Within DFT-PBEsol, rock salt Al0.67Sc0.33N with Zn on 4.17% of the cation sites and Si on 4.17% of the cation sites (stress-free, one quasi-random Al28Sc16Si2Zn2N48 cell) (remark: the same calculation in r2SCAN+rVV10 missed its lab check) is found to have a relative energy with respect to the wurtzite phase of 67.2 meV per formula unit.